Simulation summary

| formula | space group | system | method | remark | result |
|---|---|---|---|---|---|
| unsupported 8-cation-layer HfO$_2$ (011) slab cleaved from the monoclinic P21/c phase | - | zero adsorbate coverage | one-shot HSE06 on r2SCAN+rVV10 orbitals and geometries | this method missed its lab check; the k-mesh can miss a band edge | average bulk-referenced IP of the two surfaces 7.10 eV |
| an isolated pair of neutral F and Tc atoms | - | lowest electronic state found, relative to the separate atoms | scalar-relativistic CCSD(T) | not checked against measurements | pair potential V(r) at r = 1.3 Å 7.300 eV; pair potential V(r) at r = 1.4 Å 2.539 eV; pair potential V(r) at r = 1.5 Å -0.731 eV |
| amorphous SiO2 with 4.1 OH per nm² | - | band of the C-C stretch of CH bonded to two C (mixed with the bend of CH bonded to two C; the highest in wavenumber of 4 such; 2 modes per cell) at the reacting site after the step O-H* + SiPh(OMe)3 → O-SiPh(OMe)2* + MeOH, 1.5 nm² cell | PBEsol | not checked against measurements; one small patch, and a learned potential made the glass; the product may have lower forms; rough, from few k-points | absolute IR intensity A per cell (E ∥ surface, both directions summed) 19 km/mol |
| SiHOC(CF$_3$)(CHC(CF$_3$)(O))* → hfac* + SiH* on Rh(111) | - | hfac: hexafluoroacetylacetonate | rev-vdW-DF2 | this method missed its lab check | E$_a$ from the adsorbed reactant 0.62 eV |
| amorphous InGaZnO4 of low density (4.75 g/cm³) | - | O atom (bonded to 1 In, 1 Ga and 1 Zn; 1.99 Å from the defect) at interstitial H (charge +1; as a hydroxyl; nearest metals Zn at 2.4 Å, Zn at 2.4 Å, Ga at 2.7 Å, In at 2.9 Å and Zn at 3.4 Å) | r2SCAN | not checked against measurements; a learned potential made the glass; without the cell's charged background, about 0.2 eV higher per unit of positive charge; with the core hole its sign may differ | initial-state O 1s core-level shift (CLS) from the mean O binding energy in the defect-free film 0.23 eV; initial-state O 1s core-level shift (CLS) from the same atom's binding energy in the pristine structure 0.23 eV |
| Ba5 Ga5 Pb1 | #187 | geometry optimized at the r²SCAN level | LAK + Boltzmann transport with a constant relaxation time | the same calculation in r2SCAN missed its lab check on Hall coefficients for a constant mean free path; may not be converged | ordinary R$_H$ (B ∥ a, B → 0, 295 K) 8.15 ×10⁻¹⁰ m³/C; 295 K low-field ordinary Hall coefficient (B along c, electrons negative, holes positive) -8.72 ×10⁻¹⁰ m³/C; direction-averaged ordinary low-field Hall coefficient R$_H$ at 295 K (negative for electrons) 2.53 ×10⁻¹⁰ m³/C |
| W-doped β-Ga$_2$O$_3$ (C2/m, 4.17% of Ga sites substituted, 1.6×10²¹ cm⁻³) | - | r2SCAN cell dimensions of the dopant-free crystal, periodic neutral dopants on 6-coordinate sites with O ligands, local point group m, spin-orbit effects excluded | TASK on r2SCAN geometries | not checked against measurements | total magnetic moment per dopant 3 Bohr magnetons; local magnetic moment of W 2.40 Bohr magnetons; magnetic moment on the neighbours of W 0.01 Bohr magnetons |
| a-GaZnO (Ga:Zn = 1:1) | - | Zn atom (neighbours O at 1.89, 1.97 and 2.02 Å; nearest metal Ga at 2.78 Å; 1.72 Å from the defect) at an O vacancy (charge +1; the missing O was bonded to 1 Ga and 2 Zn; nearest metals Zn at 1.7 Å, Ga at 1.9 Å, Zn at 2.1 Å, Ga at 3.1 Å and Ga at 3.4 Å) | HSE06 on r2SCAN geometries | a learned potential made the glass; this form is never the stable one in HSE06 | s-projected atomic spin population (PAW sphere) 0.036 electrons; α minus β p-electron population in the atom's PAW sphere 0.053 electrons; d-projected spin population within the atomic PAW sphere 0.015 electrons |
| amorphous indium gallium zinc oxide (In:Ga:Zn = 5:1:3 in atomic ratio) with interstitial chlorine | - | at a site where it rests at charge -1 as a chloride ion, with Cl bonded to Zn at 2.49 Å, Zn at 2.72 Å, In at 2.74 Å, Fermi level at the conduction band minimum, against ½Cl2 | r2SCAN | a learned potential made the glass; not checked against measurements; one site in one model | formation energy in charge state -1 -0.28 eV |
| bixbyite In$_2$O$_3$ | - | pair made of silicon incorporated on the indium sublattice and an oxygen self-interstitial, charge -1, on the In site with 6 O at 2.13 to 2.23 Å, atom: O with 1 Si at 1.63 Å and 3 In at 2.15 to 2.37 Å, part of the defect | HSE06 ΔSCF on r2SCAN geometries | such values missed their lab check | O 1s binding energy shift with respect to the pristine bulk -0.04 eV |
| an interstitial N2 molecule in amorphous In-Ga oxide (In:Ga = 1:1) | - | at a site beside a void where it rests at charge 0 as an N2 molecule, with N bonded to no metal, and N bonded to no metal, Fermi level at the conduction band minimum, against N2 gas | HSE06 | a learned potential made the glass; not checked against measurements; without dispersion; one site in one model | formation energy in charge state 0 1.43 eV |
| wurtzite GaN | #186 | hafnium incorporated on the gallium sublattice, defect charge +1, conc. 1E20 cm-3, w/o free-carrier scattering, directional avg. | PBEsol (partly with r2SCAN force constants) + T-matrix and Boltzmann transport | the same calculation in r2SCAN missed its lab check on dopants that give free carriers; the defect's scattering is probably a little low; from a small supercell, whose images affect the defect strongly | phonon thermal conductivity at 300 K with defect-induced force-constant changes but no mass difference 164 W/m·K |
| CH2F2 adsorbed on Si(100)-(2×1), with one H on each dimer atom | - | coverage 0.85 per nm², intact | r2SCAN+rVV10 | - | surface distortion energy 0.00 eV; adsorbate contribution to the deformation energy 0.00 eV; adsorbate-surface interaction energy E$_{int}$ at the adsorbed geometry -0.22 eV; dispersion component of the adsorption energy from the nonlocal correlation functional -0.14 eV; change in zero-point energy upon adsorption 0.02 eV; harmonic wavenumber of the highest-frequency adsorbate mode 3112 cm^-1 |
| dissociation of adsorbed CH$_3$N into adsorbed CH$_3$ and N on Mo/N-terminated β-Mo$_2$N(001) | - | - | rev-vdW-DF2 | - | stretched C-N bond length in the TS geometry (bond breaking) 1.96 angstrom; modulus of the imaginary harmonic frequency of the transition structure on a rigid slab 616 cm^-1; net atomic Bader charges summed over the adsorbate in the transition state -1.14 e; ZPE correction to the forward barrier -0.10 eV |
| the reaction CH2C(C)CHC* → CH2CCHC* + C* on Ru(0001) | - | - | harmonic transition-state theory on r2SCAN+rVV10//rev-vdW-DF2 | the same calculation in rev-vdW-DF2 missed its lab check on barriers | decadic logarithm of the forward rate coefficient in s⁻¹ at 200 °C -2.5; decadic logarithm of the forward rate coefficient in s⁻¹ at 300 °C 0.3; decadic logarithm of the forward rate coefficient in s⁻¹ at 400 °C 2.3; lg(k$_{rev}$/s⁻¹) at 300 °C, site-normalised, unit coverages 0.1 |
| a free-standing (100) film of 5 cation layers cut from rutile (P42/mnm) SnO2 | - | bare | one-shot HSE06 on r2SCAN+rVV10 orbitals and geometries | not checked against measurements; a one-shot gap may be too wide; the k-mesh can miss a band edge | E$_{ea}$ averaged over the two sides 6.09 eV; calculated band gap (counting any surface states) 3.06 eV |
| beta-Si$_3$N$_4$ | #176 | pair made of boron incorporated on the silicon sublattice and hafnium incorporated on the silicon sublattice, charge 0, C1 but nearly Cs symmetry, local vibrational mode: the 3rd highest of 3, mostly of atoms other than the defect's B, in a phonon gap | r2SCAN | its lab check passed, but had no case like this; may lie within the host's longitudinal optical band | harmonic wavenumber 753 cm^-1; ω$_{harm}$ (defect B: ¹¹B → ¹⁰B) 755 cm^-1 |
| a-InZnO (In:Zn = 5:1) | - | O atom (neighbours In at 2.10 Å (which has 5 O), In at 2.12 Å (5 O), In at 2.15 Å (6 O); 2.96 Å from the defect) at an O vacancy (charge +1; the missing O was bonded to 3 In; nearest metals In at 1.9 Å, In at 2.0 Å, In at 2.1 Å, In at 3.5 Å and In at 3.8 Å) | LAK on r2SCAN geometries | a learned potential made the glass; it may ionize in a larger cell; this form is never the stable one in HSE06 | s-projected atomic spin population (PAW sphere) 0.004 electrons; α minus β p-electron population in the atom's PAW sphere 0.047 electrons |
| pristine Cu(111) | - | ordered monolayer of the carboxylic acid C7HF5O2 (R-COOH → RCOO* + ½ H2, R = pentafluorophenyl), 2.6 molecules per square nanometre, with 1 in the computational cell | r2SCAN+rVV10 on rev-vdW-DF2 geometries | this kind of calculation missed its lab check; such changes were mostly too negative | work function difference (coated minus uncoated) 0.17 eV |
| vacuum-separated ZrO$_2$ (010) slab containing 6 cation planes and constructed from the non-centrosymmetric orthorhombic structure (space group Pca2_1) | - | polar axis along c, in-plane lattice parameters relaxed, areas refer to the as-cut cell, clean surfaces | r2SCAN+rVV10 | this method missed its lab check | cation interlayer relaxation Δd_1,2 vs. bulk (counted from the surface inward, top and bottom averaged) -3.6 %; cation interlayer relaxation Δd_2,3 vs. bulk (counted from the surface inward, top and bottom averaged) 0.3 %; cation interlayer relaxation Δd_3,4 vs. bulk (counted from the surface inward, top and bottom averaged) -0.9 % |
| Ti at the Σ11 (332)[1$\bar{1}$0] STGB in bcc Mo | - | solute concentration at the boundary of 1 atom/0.93 nm² | PBEsol | only its sign in r2SCAN was checked against measurements | Rice-Wang strengthening energy per solute atom (positive = strengthening, negative = embrittling), solute in its most stable site on either fracture surface -0.36 eV |
| isolated Ga atom on defective free-standing ML 1H-WS$_2$ (one V_S, upper S sublayer) | - | - | RPBE on r2SCAN+rVV10 geometries | the same calculation in r2SCAN+rVV10 missed its lab check | E$_{ads}$ at the most favorable site, referenced to the isolated atom, positive for binding 1.59 eV; E$_{TS}$ − E$_{free}$ atom for penetration through the sheet 4.41 eV; energy at the most stable site relative to an adatom on the pristine sheet -1.29 eV; energy at the through-sheet saddle point with respect to an adatom on the defect-free sheet 4.71 eV |
| TiN (100), bare | - | reaction [C6H13S]* + MoCl5 → Cl* + [C6H13S]MoCl4 at a full inhibitor layer of hexanethiol (bound by HexSH → C6H13S* + ½ H2; 5.6 per nm²), less one molecule per cell,, 1.78 nm² periodic slab model | optB88-vdW//r2SCAN+rVV10 | not checked against measurements; from a constrained structure, not a true saddle; the products lie above the transition state | TS energy relative to separated reactants -0.45 eV |
| amorphous Ga-Zn oxide (Ga:Zn = 1:5) | - | Zn atom (bonded to 4 O; 3.81 Å from the defect) at interstitial H (charge -1; as a hydroxyl; nearest metals Zn at 2.4 Å, Zn at 2.4 Å, Zn at 2.6 Å, Zn at 2.6 Å and Zn at 2.7 Å) | LAK on r2SCAN geometries | such values missed their lab check; a learned potential made the glass; metals trap two of the electrons, and in HSE06 such forms are almost never as stable as charge +1; includes a lasting rearrangement of the glass | C_Q (e²qQ/h) of ⁶⁷Zn 39.1 MHz |
| amorphous Al$_2$O$_3$ surface with an OH density of 7.2 nm⁻² | - | reaction MoCl5 → MoCl4* + Cl* at a full inhibitor layer of phenol (bound by phenol + OH* → C6H5O* + H2O; 3.6 per nm²), less one molecule per cell,, 10 Pa gas pressure, 1.11 nm² cell | transition-state theory on rev-vdW-DF2//r2SCAN+rVV10 | not checked against measurements; from a constrained structure, not a true saddle; one patch of a glass that a learned potential made; the product can fall back, so it assumes a further step that takes 1 s; the slab has a lower form; with estimated vibrations | log10 of the net rate per site in s⁻¹ at 250 °C, ignoring competing reactions -12.9; log10 of the net rate per site in s⁻¹ at 400 °C, ignoring competing reactions -13.1; log10 of the net rate per site in s⁻¹ at 550 °C, ignoring competing reactions -13.2 |
| gas-phase reaction Ag(hfac)(SMe2) → Ag(hfac) + Me2S | - | hfac: hexafluoroacetylacetonato | ωB97M(2)//PBE0-D3(BJ) | not checked against measurements | bond dissociation enthalpy (BDE) at 298 K 120.3 kJ mol⁻¹ |
| a-InGaO (In:Ga = 3:1) | - | In atom (bonded to 6 O; 3.42 Å from the defect) at an O vacancy holding one H (charge +1; as H on metal; the missing O was bonded to 4 In; nearest metals In at 2.0 Å, In at 2.4 Å, In at 2.5 Å, In at 2.6 Å and In at 3.2 Å) | HSE06 on r2SCAN geometries | such values missed their lab check, which had only other elements; a learned potential made the glass | ¹¹⁵In quadrupolar coupling constant C_Q 209 MHz |
| gas-phase dissociative electron attachment e⁻ + SnMe2(iPr) → SnMe(iPr)⁻ + CH3 | - | - | B2GP-PLYP-D3(BJ)//ωB97X-D3(BJ) | not checked against measurements | thermochemical threshold at 0 K 0.81 eV |
| gaseous SiF(NCO) | - | name: fluoro(isocyanato)silicon | ωB97X-D3(BJ) | - | zero-point vibrational energy (ZPVE) 0.442 eV; lowest normal-mode frequency (harmonic) 80 cm^-1; highest vibrational frequency in the harmonic approximation 2355 cm^-1 |
| substitutional Te on the S site in freestanding 1T-ZrS$_2$ monolayer | - | - | rev-vdW-DF2 | a lower bound, as the guest's own compounds aren't counted; not checked against measurements | zero-charge defect formation energy, zirconium-rich growth conditions, solid Te as reference phase -1.18 eV; zero-charge defect formation energy, sulfur-rich growth conditions, solid Te as reference phase 1.17 eV |
| an isolated pair of neutral C and Al atoms | - | lowest electronic state found, relative to the separate atoms | scalar-relativistic r2SCAN | not checked against measurements | pair potential V(r) at r = 0.3 Å 866.4 eV; pair potential V(r) at r = 0.35 Å 608.2 eV; pair potential V(r) at r = 0.4 Å 433.8 eV; pair potential V(r) at r = 0.45 Å 314.5 eV; pair potential V(r) at r = 0.5 Å 231.9 eV; pair potential V(r) at r = 0.6 Å 132.8 eV |
| boron-doped TiO$_2$ anatase (2 B in place of titanium and 1 vacant oxygen site in 16 formula units) | - | most stable configuration found, cell and ions fully relaxed, P$\bar{1}$ symmetry | r2SCAN+rVV10 | not checked against measurements | shortest lattice parameter 3.762 angstrom; second-largest lattice parameter 3.798 angstrom; maximum cell edge length, max(a, b, c) 9.621 angstrom; cell volume divided by the number of formula units 34.36 Å3; Δr$_{max}$ from ideal atomic positions 1.20 angstrom |